DFT results

At the r2SCAN on r2SCAN+rVV10 geometries level, a surface Mo atom (bonded to H and 10 Mo, and to B of the adsorbate; 0.1 Å above the adsorbate-free surface's top heavy atom; one of 2 alike) beside the adsorbed product of the step B2H6 → H* + B2H5* (B2H6 dissociates at its B-H bond) on clean (110) surface of molybdenum (adsorbed at a surface density of 0.89 × 10¹⁴ per cm²) (remark: the product may have lower forms) shows a Bader charge of Mo (ground state) of 0.18 e, a Bader charge of Mo (with the core hole, counting its charge) of -0.28 e and a range of the initial-state Mo 3d5/2 shifts over the like atoms (highest less lowest) of 0.07 eV.